Computed values

Q: What does DD-PBE0 on HSE06 geometries give for Pt on Ga's site in zinc-blende GaAs in F-43m (charge 0, spin 3/2, about Td symmetry, nucleus: As with 4 Ga at 2.45 to 2.46 Å, 10.12 Å from the atom with the most spin, mean of 12 alike) (remark: the ground state is unsure; the isotropic part lacks core polarization)?
A: The ⁷⁵As isotropic hyperfine coupling constant a_iso is 4.26 MHz and the ⁷⁵As dipolar hyperfine coupling A_dip (A∥ = A_iso + 2A_dip) is 0.80 MHz.